DFT results

ordered Sn₁.₅Ge₁.₅N₄ (P6̄, hexagonal) by HSE06@PBE → theoretical band gap 1.98 eV
rhombohedral perovskite CsGeBr₃ by GW (G₀W₀@PBE) → theoretical band gap 2.44 eV
Hf2TiRuN4 (Pmmm), at 6 GPa by SCAN → theoretical band gap 0.00 eV
chalcopyrite GaAgSe₂ (I4̄2d, tetragonal), -3.6% isotropic strain within the (001) plane by PBEsol → theoretical band gap 0.29 eV [measured: unstrained GaAgSe2 (I-42d): band gap = 1.83 eV]
Al₂PCl (R3̄m, rhombohedral), lattice fixed to that of In₂PCl by PBEsol → theoretical band gap 0.00 eV
NbWGe2Si2 (Amm2) by PBEsol → theoretical band gap 0.00 eV
β-Si₃N₄ (P6₃/m, hexagonal) by PBE0@PBE → theoretical band gap 6.41 eV [measured: Si3N4 (amorphous): band gap = 5.0 eV (stoichiometric)]
ordered Mg₀.₅Cd₀.₅Te (R3m, rhombohedral), (0001)-plane biaxial strain: +1.5%, cell clamped out of plane by HSE06 → theoretical band gap 2.06 eV